DFT results

formula & symmetry & method & remark & result \\
\hline
Sc$_2$ZnAl & #225 & GGA-PBEsol & - & DOS within ~0.4 eV of E$_F$ 0.629 states/eV per atom \\
Pb$_4$Se$_3$S & #221 & GGA-PBEsol & doubtful: the cell and its end members may not have kept one structure & formation energy referenced to the Fm$\bar{3}$m phases of PbS and PbSe 9.529 meV atom⁻¹ \\